Simulation summary

1. M-type lutetium tantalate [C2/c], under 5 GPa: SevenNet-l3i5 (machine-learned potential) enthalpy relative to the P-4m2 phase -163.7 meV per atom